Calculated properties

Nb3TeI7 in P3m1, sheet, 2 layers / rVV10 (remark: doubtful) / electron affinity 4.29 eV
Hf$_2$TaIr in P4/mmm, no. 123 / HISS / density of states within about 0.4 eV of the Fermi level 0.549 states/eV per atom
Al$_5$Se$_8$ in F$\bar{4}$3m, no. 216, (001)-oriented surface, 10.4 Å thick film / r²SCAN / work function 5.86 eV
MnGa$_2$S$_2$Se$_2$ in P1, no. 1 / vdW-DF2 / largest spin moment on one atom 4.202 μB
Zn4SSe2Te in Amm2 / GGA-PBEsol / hole mass (harmonic mean over directions) 0.218 m_e / shear modulus (Hill average) 28.34 GPa / Young's modulus (Hill average) 73.93 GPa / highest zone-centre vibration of the computed cell 283.6 cm⁻¹ / Poisson's ratio (Hill average) 0.304 / longitudinal speed of sound in a polycrystal 4.379 km/s
InSiTe3 in P-31m, sheet, 1 layer / DFT-LDA / electron affinity 4.65 eV
Rh$_4$Al in I4/m, no. 87, (110)-oriented surface, 16.9 Å thick film / HISS (remark: doubtful: it includes the strain energy of another functional's geometry) / surface energy 2.53 J/m2
Mg$_2$LaNbN$_4$ in Pmn2$_1$, no. 31, substitutional Se on the N site (site 3 of 3), 1 out of 16 / HSE / theoretical widest gap near the Fermi level 1.719 eV / theoretical gap between filled and empty levels 0.928 eV / net spin moment of the cell 1 μB / largest spin moment on one atom 0.256 μB